Calculated properties

* amorphous ternary oxide containing gallium and zinc in a mole ratio of 5 to 1, O atom (bonded to 2 Ga and 1 Zn at 1.88 to 2.00 Å), quenched structure 8, no defects: LAK on r2SCAN geometries (remark: such values missed their lab check; a learned potential made the glass) nuclear quadrupole coupling constant C_Q of ¹⁷O 5.17 MHz
* amorphous ternary oxide containing gallium and zinc in a mole ratio of 2 to 1, O atom (bonded to 2 Ga; 2.71 Å from the defect) at an O vacancy with one H 2.8 Å away (charge -1; as H on metal; the missing O was bonded to 2 Ga and 1 Zn; the metals nearest to the vacant site are Ga at 1.5 Å, Ga at 1.5 Å, Zn at 2.6 Å, Ga at 3.5 Å and Zn at 3.5 Å): HSE06 on r2SCAN geometries (remark: such values missed their lab check; a learned potential made the glass; metals trap two of the electrons) nuclear quadrupole coupling constant C_Q of ¹⁷O -5.60 MHz
* reaction Zn(iPr-amd)(C2H5)* → Zn(iPr-amd)* + C2H5* on Cu(111), iPr-amd: N,N'-diisopropylacetamidinate: harmonic transition-state theory on RPBE//rev-vdW-DF2 (remark: the reactant is unbound in this method, so this means little) log₁₀ of the forward rate constant k_f (s⁻¹) at 200 °C 7.2, log₁₀ of the forward rate constant k_f (s⁻¹) at 300 °C 8.1, log₁₀ of the forward rate constant k_f (s⁻¹) at 400 °C 8.8
* reaction Al(N(CH3)2)2(acac)* → Al(N(CH3)2)(acac)* + N(CH3)2* on Al-terminated Ni2Al3(10-11), acac: acetylacetonate: harmonic transition-state theory on r2SCAN+rVV10//rev-vdW-DF2 (remark: the same calculation in rev-vdW-DF2 missed its lab check on barriers) log₁₀ of the forward rate constant k_f (s⁻¹) at 200 °C 7.1, log₁₀ of the forward rate constant k_f (s⁻¹) at 300 °C 8.2, log₁₀ of the forward rate constant k_f (s⁻¹) at 400 °C 9.0, log10 of the reverse rate constant in s⁻¹ at 300 °C, per site at unit coverages 6.2, log10 of the reactive sticking coefficient at 300 °C 0.0
* amorphous InGaZnO4 of low density (5.53 g/cm³), O atom (bonded to 2 In and 1 Zn; 2.82 Å from the defect) at an O vacancy with one H 2.6 Å away (charge -1; as H on metal; the missing O was bonded to 2 In and 1 Zn; the metals nearest to the vacant site are In at 1.5 Å, In at 1.9 Å, Zn at 3.3 Å, Zn at 3.4 Å and Zn at 3.5 Å): HSE06 on r2SCAN geometries (remark: such values missed their lab check; a learned potential made the glass; the structure isn't a minimum in HSE06; metals trap two of the electrons, and in HSE06 such forms are almost never as stable as charge +1) nuclear quadrupole coupling constant C_Q of ¹⁷O 3.59 MHz
* dissociation SiH3N(CH3)2* → SiH2N(CH3)2* + H* on the Ni-terminated δ-Ni2Si(100) surface (axis setting b < a < c) precovered with 22.9 Ni atoms per nm², cell cross-section 1.05 nm^2: RPBE//rev-vdW-DF2 E_TS relative to the gas-phase reactant -1.32 eV, coverage-induced shift of the transition-state energy from its clean-surface value, both relative to the gas phase -0.25 eV
* adsorbate-free amorphous Al2O3, etch step *OH + *OH → *O + H2O(g) (H2O forming from OH and a neighbouring OH; once the site has reacted with 2 HCl), initial bond lengths at the reacting O: O–H 0.97, O–Al 1.85, 1.88 and 2.40 Å, cleaved bond 0.97 Å, 1.11 nm² supercell: rev-vdW-DF2//r2SCAN+rVV10 (remark: not checked against measurements; includes a rearrangement after desorption; one patch of a glass that a learned potential made) energy required to desorb the volatile reaction product 0.84 eV
* adsorbate-free β-Si3N4(10-10), C atom (bonded to 3 H and Si; C-Si 1.83 Å; one of 2 alike) of intact adsorbed SiMe3Cl, adsorbate coverage of 0.76 per nm²: HSE06 ΔSCF on r2SCAN+rVV10 geometries (remark: not checked against measurements; at best metastable, as a reacted form is lower) C 1s XPS chemical shift vs. C bonded to 3 H and one Si in gas-phase TMCS -0.01 eV
* bixbyite In2O3 (Ia-3), interstitial H next to interstitial O, net spin 1 μB at charge +2 and 0 μB at charge +1, in a metastable form at charge +2: HISS + one-dimensional multiphonon theory with HSE06 coupling (remark: the pair isn't bound at some charges; the host also self-traps holes; the repulsion is overstated; such values missed their lab check badly, and real capture can be far faster) hole-capture cross section of the +1 charge state at 300 K, direct multiphonon process 8.5e-23 cm²
* bare AlN (10-10) substrate, surface Al atom (bonded to 3 N, and to O of the adsorbate; 0.1 Å above the adsorbate-free surface's top heavy atom) beside intact adsorbed hexafluoroacetylacetone (enol), adsorbate coverage of 1.08 per nm²: PBEsol ΔSCF on r2SCAN+rVV10 geometries (remark: its lab check passed, but had no case like this; at best metastable, as a reacted form is lower) Al 2p3/2 binding energy shift relative to the substrate peak 1.00 eV
* tungsten at the coincidence-lattice interface of iridium (111) with the aluminum-terminated (0001) face of α-phase Al2O3, solute coverage 1 atom per 0.77 nm², 3:1 coincidence cell, 30° rotation, Al2O3 strained -1.1% and -1.1%: RPBE (remark: the same calculation in r2SCAN missed its lab check; an idealized interface, with no sites tried inside the Al2O3; the cell's two interfaces act on each other across the thin layer) change in ideal work of separation per segregant atom, Rice-Wang thermodynamic model, segregant on the Ir fracture surface (negative if embrittling) 0.04 eV
* the reaction Si3H8* → SiH3SiH2SiH2* + H* on Si-terminated CoSi2(111) precovered with 1.8 PF3 per nm², 1.12 nm² cell: rev-vdW-DF2 transition-state Si–H bond length for the bond being broken 1.80 Å, absolute value of the transition-state imaginary frequency, frozen slab 640 cm⁻¹, net charge on the adsorbate at the saddle point (Bader partitioning) -0.21 e, ZPE correction to E_a,fwd -0.06 eV
* diamond cubic elemental silicon (Fd-3m, cubic), defect pair of substitutional tin and cobalt at an interstitial site, charge +1, spin 1, about C2v symmetry, nucleus: Co with 9 Si at 2.40 to 2.77 Å and 1 Sn at 2.85 Å, part of the defect and with the most spin: r2SCAN on HSE06 geometries (remark: not checked against measurements) quadrupolar coupling constant C_Q of ⁵⁹Co -13.1 MHz
* amorphous In-Ga-Zn-O (In:Ga:Zn = 1:1:2), O atom (neighbours Ga at 1.96 Å (which has 5 O), Zn at 2.00 Å (4 O), In at 2.06 Å (4 O)), defect-free quenched configuration #8, spectral broadening 1 eV, measured ZnO peak used as the energy calibration standard: r2SCAN with a full core hole (remark: such values missed their lab check; a learned potential made the glass) oxygen K-edge photoabsorption onset (defined by σ reaching 0.25 Mb) 530.78 eV, O K-edge XAS centroid (528–548 eV) 538.59 eV, position of the 1st of 3 absorption peaks at the O K edge 534.2 eV, E_peak (O K-edge XAS, 2nd of 3 peaks) 539.3 eV, E_peak (O K-edge absorption, peak 3 of 3) 546.5 eV
* HfF4(-111), reaction Hf(NMe2)2* + 2 F* → Hf vacancy + HfF2(NMe2)2(g) at a top Hf atom (originally bonded to 6 F), 1.78 nm² cell: RPBE//r2SCAN+rVV10 (remark: not checked against measurements; a state may be metastable) energy to desorb the etch product 1.08 eV
* α-quartz SiO2 (P3221), F on O's site next to Hf on Si's site, charge 0, spin 1/2, about C1 symmetry, nucleus: O with 2 Si at 1.62 Å, 1.62 Å from the atom with the most spin, the higher in isotropic coupling's size of 2 such: HSE06 (remark: this charge is never the stable one) ¹⁷O isotropic hyperfine coupling constant -67.8 MHz, ¹⁷O anisotropic hfi parameter (A∥ − a)/2 -16.9 MHz, eQV_zz/h at the ¹⁷O nucleus -4.81 MHz, η_Q 0.36, N↑ − N↓ in the atom's Voronoi cell 0.105 electrons, local s-channel spin population (PAW-sphere projection) 0.008 electrons
* SiO2/Si(001) interface with a nearby oxygen vacancy, 0.0 Å into the Si from interface 1, total charge 0, reaction: among the atoms of Si-Si + HCl, a step that breaks Si-Si and Cl-H and forms Si-H, Si-H and Si-Cl: HSE06 (remark: one path at one site in one model; a more direct path may be much lower; not checked against measurements) apparent activation energy relative to the separated neutral site and gas-phase HCl 2.13 eV
* amorphous In-Ga-Zn-O (In:Ga:Zn = 10:1:1), In atom (bonded to 6 O; to 5 O without the defect; 2.72 Å from the defect) at interstitial H (charge -1; as a hydroxyl; nearest metals Ga at 2.4 Å, In at 2.6 Å, In at 2.7 Å, In at 2.7 Å and In at 3.2 Å): r²SCAN (remark: such values missed their lab check, which had only other elements; a learned potential made the glass; metals trap two of the electrons, and in HSE06 such forms are almost never as stable as charge +1; includes a lasting rearrangement of the glass) ¹¹⁵In quadrupole coupling C_Q (eQV_zz/h) 185 MHz, asymmetry parameter η of the electric field gradient tensor 0.37
* aqueous conversion of [Hg(C3H4N2)2(H2O)2]²⁺ (distorted seesaw, singlet, ligand bound by 2 ring N, protonated at ring N ×2) to [Hg(C3H4N2)2]²⁺ (linear, singlet, ligand bound by 2 ring N, protonated at ring N ×2), balanced by liquid water; ligand, in any protonation state: pyrazole: ωB97M-V/SMD//B3LYP-D4 with no outer waters (remark: not checked against measurements) standard-state Gibbs free energy change (25 °C) 10.1 kJ mol⁻¹
* RhCl3 adsorbed on silicon-terminated RhSi(011) with the MnP structure (lattice axes b < a < c) and a precoverage of 15.2 H per nm², cell cross-section 1.58 nm^2: rev-vdW-DF2 (remark: an adsorbed state may be short-lived) minimum adsorbate–surface Rh–Si distance 2.25 Å, shortest Rh(adsorbate)–Rh(surface) bond length 2.85 Å, minimum adsorbate–surface Cl–Si distance 2.18 Å, maximum Rh-Cl bond length within the adsorbate 2.49 Å
* amorphous ternary oxide containing indium and gallium in a mole ratio of 1 to 1, O atom (bonded to 2 In and 1 Ga; 3.32 Å from the defect) at an O vacancy holding one H (charge +1; as H on metal; the missing O was bonded to 1 In and 2 Ga; nearest metals Ga at 1.6 Å, In at 2.1 Å, Ga at 2.1 Å, In at 3.5 Å and Ga at 3.7 Å): HSE06 on r2SCAN geometries (remark: such values missed their lab check; a learned potential made the glass) nuclear quadrupole coupling constant C_Q of ¹⁷O 5.35 MHz
* bare monoclinic ZrO2(-111), Zn atom (bonded to 3 O of the surface) of the adsorbed product of the step ZnEt* → Zn* + Et* (earlier: ZnEt2 dissociates at its bond to Et), coverage 0.75 per nm²: r2SCAN on r2SCAN+rVV10 geometries (remark: the product may have lower forms) Q_Bader of Zn (ground state) 1.21 e
* 2H-moly disulfide, defect pair of nitrogen substituting for sulfur and a sulfur-site vacancy, 2H polytype, at the measured lattice, charge -1, C3v symmetry, local vibrational mode: the 2nd highest of 2: r²SCAN (remark: may lie within the host's longitudinal optical band) harm. freq. 487 cm⁻¹
* monoclinic hafnium(IV) oxide, defect pair of tin substituting for hafnium and nitrogen at an interstitial site, charge +2, spin 1/2, about C1 symmetry, nucleus: Hf with 7 O at 2.02 to 2.24 Å and 1 N at 2.60 Å, 2.6 Å from the atom with the most spin: HSE06 (remark: the isotropic part lacks core polarization) ¹⁷⁷Hf Fermi contact hyperfine interaction 9.20 MHz, dipolar ¹⁷⁷Hf hyperfine coupling constant T (A∥ = a_iso + 2T) 0.76 MHz